O-deficient orthorhombic Pca2_1 Hf0.25Zr0.75O2 with uncompensated vacancies on 1.56% of the O sites, stress-free, one quasi-random Zr24Hf8O63 cell; DFT (r2SCAN) (remark: not checked against measurements); average clamped static dielectric constant 24.7; direction-averaged optical permittivity 5.17; clamped static relative permittivity along a (long axis) 21.4; clamped static relative permittivity along b 26.7; clamped static relative permittivity along the polar axis c 26.1